{"compound": "amorphous Si₃N₄ with 4.3 NH₂ and 4.3 NH per 100 Å² of surface", "system": "bis(1-dimethylamino-2-propoxo)nickel adsorbed, surface cell area 2.33 nm², p = 10 Pa", "method": "transition-state theory on HSE06-D3(BJ)//r2SCAN+rVV10", "remark": "not checked against measurements; a lower, reacted state exists; one patch of a glass that a learned potential made; the slab has a lower form", "log10 of the equilibrium fractional coverage by the intact molecule at 250 °C, ignoring reactions": -3.1}